[PBE] MgCdS2 in #156, +3% uniaxial deformation along [11-20]: strain energy per atom = 3.249 meV atom⁻¹, uniaxial stress (tension positive) = 1.477 GPa